Computed values

## reaction HCl* → Cl* + H* on Si-terminated PtSi(011) (axes b < a < c) precovered with 6.3 Cl per nm², surface cell area 1.58 nm²
r2SCAN+rVV10//rev-vdW-DF2 results
remark: the same calculation in rev-vdW-DF2 missed its lab check on clean surfaces' barriers; the layer rearranges into a higher form than its reference, and a lower one may exist; the surface itself rearranges
reverse barrier referenced to the products adsorbed separately: 0.78 eV